First-principles data

DFT (PBEsol) gives a neutral Co interstitial in Cs2CoS2F [P-3m1] (24-atom cell) a total spin magnetic moment of the cell of 1.054 μB and a highest spin magnetic moment among all atomic sites of 0.468 μB.
r2SCAN meta-GGA predicts that a neutral platinum monovacancy (V_Pt) in orthorhombic PtCs2SSe [No. 44] (35-atom supercell) (remark: doubtful: the moment doesn't fit the electron count, so bands are partly filled on this k-mesh) has a total spin magnetic moment of the cell of 1.322 μB and a highest spin magnetic moment among all atomic sites of 0.142 μB.
HISS gives a manganese atom occupying a gold lattice site (Mn_Au) in hexagonal Au2Nb [No. 191] (1 of 18 replaced) (remark: doubtful) a total spin magnetic moment of the cell of 3.038 μB.
r2SCAN meta-GGA gives Bi substituting for Sn (next to 4 S and 2 Te) in a sheet of Sn2S3Te (1 in 12) (remark: doubtful) a total spin magnetic moment of the cell of 0.500 μB and a highest spin magnetic moment among all atomic sites of 0.081 μB.
r²SCAN+rVV10 predicts that a tantalum atom occupying a tin lattice site (Ta_Sn) (next to 6 Se) in trigonal SnHfS2Se2 [No. 156] (1 of 8 replaced) (remark: doubtful: the moment doesn't fit the electron count, so bands are partly filled on this k-mesh) has a total spin magnetic moment of the cell of 0.557 μB and a highest spin magnetic moment among all atomic sites of 0.212 μB.
BLYP gives a cadmium atom occupying a tin lattice site (Cd_Sn) in α-PbO2-type stannic oxide [No. 60] (1 of 8 replaced) a total spin magnetic moment of the cell of 2 μB and a highest spin magnetic moment among all atomic sites of 0.259 μB.
DFT (PBEsol) predicts that an erbium atom occupying a calcium lattice site (Er_Ca) (6-fold site) in hexagonal Ir3Ca5O12 [No. 189] (1 of 10 replaced) (remark: doubtful) has a total spin magnetic moment of the cell of 2.603 μB.
optB86b-vdW gives a zinc atom occupying an iron lattice site (Zn_Fe) in tetragonal Al2MnFe [No. 123] (1 of 8 replaced) (remark: doubtful: the result may owe much to the strain of another method's geometry) a total spin magnetic moment of the cell of 17.52 μB and a highest spin magnetic moment among all atomic sites of 2.639 μB.